Simulation summary

Crystal	Space group	System	Theory	Remark	Result
amorphous mixed oxide of indium, gallium and zinc in the atomic proportions 4:2:3	-	In atom (bonded to 5 O at 2.08 to 2.22 Å), no defects, quench #1	HSE06 on r2SCAN geometries	such values missed their lab check, which had only other elements; a learned potential made the glass; the sign means little, as η is near 1	quadrupole coupling C_Q of ¹¹⁵In 159 MHz
O interstitial near the interfaces of a HfO₂/SiO₂/Si(110) gate stack	-	0.7 Å into the amorphous SiO2 from interface 3, the second interface of SiO2 with HfO2, bonded to 1 Hf + 1 O at charge 0, bonded to 3 Hf at charge -2	HSE06	one site in one model; a lower state of another sort isn't counted; the defect moves or rebonds away from this site; its depth differs with its charge; this method missed its lab check	effective correlation energy U (charge -1) -0.32 eV
the aqueous cleavage of the Si-N bond of Si(NH2)(OH)2-NHSiH3 (a cluster model of silicon nitride) by water	-	3 further explicit waters, in pure water, associative path	r2SCAN-D4/SMD//B3LYP-D4	this method missed its lab check	Gibbs energy of the reactant complex relative to the separated reactants (25 °C) 8.1 kJ/mol; Gibbs energy of the first transition state relative to the separated reactants (Si-O forms and 2 H transfers, 25 °C) 33.8 kJ/mol; Gibbs energy of the first intermediate relative to the separated reactants (adduct, 25 °C) -15.4 kJ/mol; Gibbs energy of the second transition state relative to the separated reactants (H transfer, 25 °C) 13.0 kJ/mol; Gibbs energy of the second intermediate relative to the separated reactants (adduct, 25 °C) 14.9 kJ/mol; Gibbs energy of the third intermediate relative to the separated reactants (adduct, 25 °C) 6.1 kJ/mol
amorphous InGaZnO4 (cooled at 3 K/ps)	-	Ga atom (with a share of the trapped electrons; neighbours O at 1.82, 1.91 and 1.92 Å; nearest metal Zn at 2.34 Å; 4.51 Å from the defect) at interstitial H (charge -1; as a hydroxyl; nearest metals Ga at 2.4 Å, Zn at 2.5 Å, Ga at 2.5 Å, Zn at 2.7 Å and Zn at 2.8 Å)	r2SCAN	not checked against measurements; a learned potential made the glass; it may ionize in a larger cell; metals trap two of the electrons, and in HSE06 such forms are almost never as stable as charge +1; includes a lasting rearrangement of the glass; without the cell's charged background, about 0.2 eV higher per unit of positive charge; with the core hole its sign may differ	initial-state Ga 1s binding-energy shift (relative to its element's mean in the defect-free film) -0.63 eV; initial-state Ga 1s binding-energy shift (relative to the same atom without the defect) -0.59 eV
an isolated pair of neutral Ca and Sb atoms	-	lowest electronic state found	scalar-relativistic r2SCAN	-	energy of the next electron configuration found above the lowest (0.25 Å apart) 0.53 eV; energy of the next electron configuration found above the lowest (0.4 Å apart) 0.21 eV; energy of the next electron configuration found above the lowest (0.45 Å apart) 0.27 eV; energy of the next electron configuration found above the lowest (0.5 Å apart) 0.43 eV; energy of the next electron configuration found above the lowest (0.6 Å apart) 0.30 eV; energy of the next electron configuration found above the lowest (0.8 Å apart) 0.38 eV
Pca2_1 ZrO₂ (111) slab in vacuum (5 cation layers)	-	c-axis polarization, substitution of 2 F for one O on both sides of the slab (4 per side, cell area 46 Å²)	r2SCAN+rVV10	not checked against measurements; includes the effect of the field from its faces' net charge	excess energy per surface area (mean of both faces, relative to the crystal and free HF and H2O at 0 K) -0.900 J/m²; energy relative to the bulk monoclinic (P21/c) phase and free HF and H2O at 0 K -222.3 meV per cation; energy change from the bare film (per O replaced by 2 F, taking up HF and giving off H2O, negative if favorable) -1.777 eV
gaseous H2Se	-	name: hydrogen selenide	ωB97M-V//ωB97X-D3(BJ)	-	change in the cation's energy on relaxing from the neutral's geometry 0.00 eV
monoclinic HfO2	P21/c	He migration by the interstitial mechanism, path: the lowest for long-range travel within one plane, charge 0	PBEsol	not checked against measurements	migration barrier 1.67 eV; migration volume (positive if pressure raises the barrier) 4.6 Å³; slope of the migration barrier with tensile biaxial strain in the (001) plane -97 meV/%; slope of the migration barrier with tensile strain under uniaxial stress along [100] -46 meV/%
amorphous SiO₂ sandwiched between TiN(001) electrodes with 1.7 additional O atoms/nm²	-	Si atom (bonded to 3 O at 1.59 to 1.74 Å and 1 Si at 2.36 Å; 1.4 Å from the defect's centre; 2.9 Å into the amorphous SiO2 from the electrode's outer plane) at an O vacancy (3.8 Å into the amorphous SiO2 from the electrode's outer plane) in a stack	LAK ΔSCF on r2SCAN geometries	atoms' shifts narrowly missed their lab check; one small model of the interface; the frozen core made Si's shifts 12% too large in test molecules	core-level Si 2p binding-energy shift (relative to the same atom without the defect) -0.63 eV
gaseous RuH(CO)⁻	-	triplet, anion of: carbonylhydridoruthenium	ωB97X-D3(BJ)	a ground state's spin is unsure	Hirshfeld charge on the Ru atom -0.23 e; Hirshfeld charge on the H atom -0.32 e; Hirshfeld charge on the carbonyl ligand -0.45 e; Hirshfeld spin population on the Ru atom 2.15; Hirshfeld spin population on the H atom 0.00; Hirshfeld spin population on the carbonyl ligand -0.15
gaseous AuMe3(PEt3)	-	-	PBE0-D3(BJ)	-	dipole moment 5.64 D; HOMO energy -6.09 eV; theoretical HOMO-LUMO gap 5.63 eV; zero-point energy 814.8 kJ/mol; standard entropy at 298 K 593 J/(mol K); harmonic wavenumber of the strongest infrared band 3128 cm-1
zinc-blende BN	-	C(B)-V(B) complex, most favourable atomic arrangement for each defect charge	DD-r2SCAN	not checked against measurements	lowest principal value of the elastic dipole (positive if it expands the crystal) (charge -2, Fermi level at the valence band top) 1.6 eV; middle principal value of the elastic dipole (positive if it expands the crystal) (charge -2, Fermi level at the valence band top) 3.1 eV; highest principal value of the elastic dipole (positive if it expands the crystal) (charge -2, Fermi level at the valence band top) 5.5 eV